First-principles data

trigonal In3Al3P2As4 (space group P3m1), biaxial ε_∥ = +0.75%, (0001) plane; PBEsol+D3(BJ); electron effective mass: 0.07 m_e
cubic Sr2AlNbO6 (space group Fm-3m), biaxial ε_∥ = +1.5%, (001) plane; AM05; electron effective mass: 0.88 m_e
rhombohedral InGa6P3As4 (space group R3m); DFT-PBEsol; electron effective mass: 0.05 m_e
Al4B3P3As4 (space group R3m), -0.75% uniaxial strain along [0001]; AK13; electron effective mass: 0.23 m_e
monoclinic K3AsP2 (space group C2/c); DFT (LDA); electron effective mass: 1.13 m_e
C10H10O4Se2 (space group P-1), on the lattice of C10H10O4S2; r2SCAN+D3(BJ) (remark: doubtful); electron effective mass: 1.50 m_e
rhombohedral Hf3Si3N8 (space group R3), under biaxial strain of +4.5% in the (0001) plane, other dimensions fixed; DFT-PBEsol; electron effective mass: 1.91 m_e
monoclinic Ga3Al3Sb2PAs3 (space group Cm); DFT-PBEsol (remark: doubtful); electron effective mass: 0.23 m_e
tetragonal BeGa2Te4 (space group I-4), under biaxial strain of +2% in the (001) plane, other dimensions fixed; DFT-PBEsol; electron effective mass: 0.35 m_e
tetragonal Sr2Ca2AsBiO (space group I4mm); DFT-PBEsol; electron effective mass: 0.18 m_e
monoclinic TiS3 (space group P21/m), applied [010]–[001] shear of +1.5%; GLLB-SC; electron effective mass: 0.77 m_e
triclinic C4Br4S3 (space group P-1), biaxial ε_∥ = +0.75%, (010) plane; r2SCAN+D3(BJ)-ATM; electron effective mass: 1.54 m_e
trigonal Li2SrSe2 (space group P-3m1); DFT (r2SCAN); electron effective mass: 0.62 m_e
orthorhombic BaScCuSe3 (space group Cmcm), -1.5% [100] uniaxial strain; DFT (r2SCAN); electron effective mass: 0.66 m_e
tetragonal Rb3NbO4 (space group I-42m), biaxial ε_∥ = +1.5%, (100) plane; SCAN+rVV10; electron effective mass: 0.59 m_e
WSSe (space group P-6m2), -0.5% biaxial strain in the (0001) plane; DFT (LDA); electron effective mass: 0.42 m_e